Calculated properties

## Ni5Ge (Cmmm), (010) surface, 5.2 Å film
DFT (LDA) results
DOS near EF (about ±0.2 eV): 1.245 states/eV per atom
degree of spin polarisation around EF: -47.95 %
largest atomic spin magnetic moment: 0.366 Bohr magnetons